DFT results

cadmium(II) iodide, neutral vacant iodine site (VI) in a sheet, 36-atom cell, I-rich | MACE-MPA-0+D3(BJ) (machine-learned potential) | formation energy 2.09 eV